r²SCAN+rVV10 predicts that Co₂Zn₃Sb₄ (No. 194) has a ΔEf of 0.05 eV atom⁻¹.